First-principles data

Formula  Symmetry  Method  Remark  Mean hole mass in HSE06 [mₑ]
Dy2GeI2  R-3m, rhombohedral  HSE06 with spin-orbit coupling where it matters, averaged at 300 K  without spin-orbit coupling  0.72